Compound  Symmetry  Method  Hubbard-I promotion energy of an f electron into empty conduction states [eV]
EuAsO4  Cmcm  GGA-PBEsol  8.6